Simulation summary

| crystal | symmetry | functional | color coordinate L* | CIE 1976 a* coordinate | CIELAB b* | CIE 1976 a,b chroma |
|---|---|---|---|---|---|---|
| Pd5B | Cm | r²SCAN | 83 | 0.00 | 4 | 4 |
| BaAg7Zn5 | Imm2 | r²SCAN | 90 | 0.00 | 4 | 4 |
| intermetallic YRhSn | #62 | r²SCAN | 74 | -1 | 5 | 5 |
| strontium rhodium arsenide (SrRh6As4) | #187 | r²SCAN | 77 | -3 | 0.00 | 3 |
| KRh2SbP | #107 | r²SCAN | 72 | -10 | -1 | 10 |
| CaMg3Ni2 | P6/mmm | r²SCAN | 82 | -1 | -5 | 5 |
| intermetallic LaCuAl | #62 | r²SCAN | 81 | -1 | -2 | 3 |
| Y6As3PS2 | #12 | r²SCAN | 57 | -1 | -8 | 8 |
| YScSb | I4/mmm | r2SCAN+rVV10 | 63 | 4 | -8 | 9 |
| intermetallic MgAg6Sn | #123 | r²SCAN | 90 | -1 | 9 | 9 |
| intermetallic YAg4In | #216 | r²SCAN | 90 | -1 | 3 | 3 |
| barium calcium gallium germanide (BaCa2Ga2Ge2) | #71 | r²SCAN | 71 | -1 | -3 | 3 |
| intermetallic ZrTiIr | #62 | r²SCAN | 75 | 2 | 4 | 4 |
| intermetallic Mg2RuAl | #99 | r²SCAN | 77 | 3 | 3 | 4 |
| cerium rhodium silicide (CeRh2Si2) | #139 | r²SCAN | 77 | 3 | 7 | 8 |
| Y8P4Se3S | #166 | r²SCAN | 45 | -8 | -19 | 21 |
| SrRu2Sb2 | I4/mmm | r²SCAN | 74 | -4 | 12 | 13 |
| intermetallic NbPt6In | #123 | r²SCAN | 83 | 0.00 | -3 | 3 |
| palladium gold phosphide (Pd8Au2P) | #71 | r²SCAN | 82 | 1 | 6 | 6 |
| barium silicide (Ba2Si3) | #63 | r²SCAN | 62 | 0.00 | -12 | 12 |
| Ca3Ag8Zn | R3m | r²SCAN | 88 | 1 | 9 | 9 |
| titanium ruthenium phosphide (TiRu3P2) | #26 | r²SCAN | 81 | 0.00 | 3 | 3 |
| intermetallic Sc3Ga2Al | #65 | r²SCAN | 81 | 0.00 | 3 | 3 |
| Cu3Ga2 | C2/m | r²SCAN | 87 | 0.00 | 2 | 2 |